compound & system & theory & remark & shortest bond length Ru-Ru [Å] & longest bond length Ru-Ru [Å] & bond length Ru-Se (to the adsorbate) [Å] \\
\hline
bare Ru(0001) & surface Ru atom (bonded to 9 Ru, and to Se of the adsorbate; level with the adsorbate-free surface's top heavy atom) beside reacted H2Se (split into Se (on Ru) and 2 × H (on Ru)), coverage 0.99 per nm² & r2SCAN+rVV10 & other products may be lower & 2.58 & 2.78 & 2.43 \\